First-principles data

Task: estimate the r2SCAN meta-GGA result for Mg2 Sn1 Ti1 [#123].
Answer: B0 67 GPa

Q: What does r2SCAN meta-GGA give for BaPdZn11 [C2/m]?
A: The nearest-neighbour bond length d(Pd–Zn) is 2.53 angstrom, the smallest zinc–zinc separation d_min is 2.53 angstrom and the nearest-neighbour bond length d(Ba–Zn) is 3.32 angstrom.